First-principles data

## monoclinic MnGeCl4 (C2/m)
r2SCAN+U+rVV10 results
net magnetization: 0.00 Bohr magnetons per atom

## U3Si (I4/mcm)
DFT (r2SCAN) results
net magnetization: 0.40 Bohr magnetons per atom

## tetragonal Ti-Cu compound Ti3Cu4 (I4/mmm)
DFT (r2SCAN) results
net magnetization: 0.00 Bohr magnetons per atom

## cubic Zr-Co-Ir-In compound ZrCoIrIn (F-43m)
DFT (r2SCAN) results
net magnetization: 0.00 Bohr magnetons per atom

## orthorhombic UTeS (Pnma)
DFT (r2SCAN) results
net magnetization: 0.00 Bohr magnetons per atom
experiment: saturation moment per atom 0.23 μB (PbCl2 type)

## rhombohedral silver iridium chloride (Ag2IrCl6) (R-3)
r2SCAN+rVV10 results
net magnetization: 0.11 Bohr magnetons per atom

## trigonal manganese tantalum oxide (Mn4Ta2O9) (P-3c1)
r2SCAN+U results
net magnetization: 0.00 Bohr magnetons per atom

## NiIr3O6 (P2/m)
DFT (r2SCAN) results
net magnetization: 0.16 Bohr magnetons per atom

## Fe2AlO4 spinel (Fd-3m)
DFT (r2SCAN) results
net magnetization: 1.29 Bohr magnetons per atom

## paramelaconite (Cu4O3)
DFT (r2SCAN) results
net magnetization: 0.00 Bohr magnetons per atom

## Sr2CuTeO6 (I4/m)
DFT (r2SCAN) results
net magnetization: 0.00 Bohr magnetons per atom

## triclinic C6H24Ba2N2NiO24 (P-1)
r2SCAN+U+rVV10 results
net magnetization: 0.03 Bohr magnetons per atom